{"formula": "tetragonal NiSr2O3F", "sg": "P4/nmm", "xc": "PBEsol", "bulk elastic modulus [GPa]": 114}
{"formula": "tetragonal Nb5Se4", "sg": "I4/m", "xc": "PBEsol", "bulk elastic modulus [GPa]": 128}